Computed values

Calculations on gadolinium incorporated on the boron sublattice in zinc-blende boron phosphide with HSE06 yield a distance between Gd and its nearest neighbor P in the +1 charge state of 2.45 angstrom, a gadolinium displacement from the lattice site in the +1 charge state of 0.83 angstrom, a distance between Gd and its nearest neighbor P in the 0 charge state of 2.49 angstrom and a gadolinium displacement from the lattice site in the 0 charge state of 0.83 angstrom.